When a free-standing (001) film of 6 cation layers cut from antipolar orthorhombic (Pbca) Hf0.5Zr0.5O2 (indexed on a 10.0 × 5.2 × 5.1 Å cell, Hf and Zr in alternate planes, with 2 × (O replaced by NH) on each face per 53 Å² cell) is calculated with r²SCAN+rVV10 (remark: not checked against measurements; sensitive to the arrangement of H; the k-mesh can miss a band edge), the depth of the bulk conduction band minimum below the mean vacuum level of the two faces is 2.59 eV.
When the etch step (*O)2SiF2 + HCl(g) → (*O)SiClF2 + *OH (HCl breaking the Si-O back bond; once the site has reacted with 1 HF) on a-SiO2 surface at a coverage of 4.1 F nm⁻² (reacting Si: initial d(Si-F) = 1.56, 1.57 Å, d(Si-O) = 1.60, 1.60 Å, 1.60 Å bond broken, 1.45 nm² supercell) is calculated with transition-state theory on HSE06-D3(BJ)//r²SCAN+rVV10 (remark: r2SCAN+rVV10 missed its lab check on barriers; one patch of a glass that a learned potential made; one site of one small amorphous model; the surface is metastable, as it has a lower form), the log10(r/s⁻¹) for barrier crossing per vacant site from the gas at 1 Torr and 25 °C is -17.1, the log10(r/s⁻¹) for barrier crossing per vacant site from the gas at 1 Torr and 250 °C is -8.9, the log10(r/s⁻¹) for barrier crossing per vacant site from the gas at 1 Torr and 600 °C is -4.4, the common logarithm of the rate coefficient in s⁻¹ for crossing the barrier from the adsorbed state at 25 °C is -12.0, the common logarithm of the rate coefficient in s⁻¹ for crossing the barrier from the adsorbed state at 250 °C is -2.3 and the common logarithm of the rate coefficient in s⁻¹ for crossing the barrier from the adsorbed state at 600 °C is 2.9.